Calculated properties

HSE06 run on CoIn2Pd3 (space group Cm, monoclinic) finished: theoretical band-gap energy = 0.0 eV
BEEF-vdW run on AsAuSe2Y4 (space group Imma, orthorhombic) finished: theoretical band-gap energy = 0.0 eV
HSE06 run on BeNaSb (space group P4/nmm, tetragonal), on the lattice of NaBeAs finished: theoretical band-gap energy = 0.8 eV
GLLB-SC run on COSe (space group R3m), +1.5% biaxial strain in the (10-10) plane finished: theoretical band-gap energy = 6.4 eV
HSE06+D3(BJ) run on S6Te2W3Zr (space group Imm2, orthorhombic), +1% uniaxial strain along [001] finished: theoretical band-gap energy = 0.0 eV
LDA run on Sn3NO4F3 (space group R3) finished: theoretical band-gap energy = 1.8 eV
HSE06 run on AsBi2Ru6SbTi4 (space group Cm, monoclinic) finished: theoretical band-gap energy = 0.9 eV
optB86b-vdW run on nevskite (BiSe) finished: theoretical band-gap energy = 0.0 eV
HSE06 run on Al2HfTi2Zn2 (space group C2/m, monoclinic), +2.25% biaxial strain in the (001) plane, other dimensions held finished: theoretical band-gap energy = 0.0 eV
LDA run on HfNbMnFe (space group F-43m) finished: theoretical band-gap energy = 0.0 eV
HSE06 run on Cu2Mg3PtY3 (space group P-62m, hexagonal), at 4 GPa finished: theoretical band-gap energy = 0.0 eV
r2SCAN+D3(BJ) run on orthorhombic Sb2Se3 (space group Pnma), +1.5% shear strain between [001] and [010] finished: theoretical band-gap energy = 1.1 eV [expt.: unstrained Sb2Se3 (Pnma): band gap 1.2 eV (300 K)]
r2SCAN+D3(BJ) run on EuOBr (space group P4/nmm), +2.4% uniaxial strain along [001] finished: theoretical band-gap energy = 0.0 eV
B3LYP run on AuOSY (space group Cmme, orthorhombic), +1% biaxial strain in the (001) plane finished: theoretical band-gap energy = 1.7 eV
HSE06 run on Al2As5In4N (space group P3m1, trigonal), at 3 GPa finished: theoretical band-gap energy = 0.0 eV
HSE06 run on Pd4Si3Sr2Zn (space group P-4m2, tetragonal) finished: theoretical band-gap energy = 0.0 eV
HSE12s run on W3Cr3C2N4 (space group P3m1) finished: theoretical band-gap energy = 0.0 eV
LC-ωPBE run on stannite-type CuInMn2Se4 (space group I-42m, tetragonal) finished: theoretical band-gap energy = 6.5 eV
PBEsol run on LaZn2 (space group Imma, orthorhombic), -0.75% biaxial strain in the (010) plane finished: theoretical band-gap energy = 0.0 eV
PBEsol run on Rb2K2CdBi2 (space group R-3m) finished: theoretical band-gap energy = 0.3 eV
rev-vdW-DF2 run on S2SeTeZr2 (space group Cm, monoclinic), at 1 GPa finished: theoretical band-gap energy = 0.0 eV
EV93 run on CuS2SeSi (space group C2/m, monoclinic), +2.4% biaxial strain in the (001) plane finished: theoretical band-gap energy = 0.0 eV
HSE06 run on O12Sc6W (space group R-3, rhombohedral), +2.4% biaxial strain in the (0001) plane finished: theoretical band-gap energy = 4.7 eV
DD-r2SCANH run on Al3GaP2Sb2 (space group Cm, monoclinic), +3% biaxial strain in the (001) plane, other dimensions held finished: theoretical band-gap energy = 0.9 eV
r2SCAN run on Ga3Mn2 (space group P4/m, tetragonal), spins ferromagnetic finished: theoretical band-gap energy = 0.0 eV
rev-vdW-DF2 run on AuCaGaZn2 (space group I4mm, tetragonal), on the lattice of SrAuZn2Ga finished: theoretical band-gap energy = 0.0 eV
PBEsol run on InNi2Sn2 (space group P3m1, trigonal) finished: theoretical band-gap energy = 0.0 eV
LDA run on Co4Ti5W (space group P4/mmm, tetragonal), at 10 GPa finished: theoretical band-gap energy = 0.0 eV
PBEsol run on Ag4HgZn3Zr8 (space group Immm, orthorhombic) finished: theoretical band-gap energy = 0.0 eV
HSE06@PBE run on AsGaInP (space group Pmn2_1, orthorhombic) finished: theoretical band-gap energy = 1.2 eV
GAM run on CuF8Mg2 (space group C2/m, monoclinic) finished: theoretical band-gap energy = 0.0 eV
HSE06 run on Al2In4N5Sb (space group P3m1, trigonal) finished: theoretical band-gap energy = 0.0 eV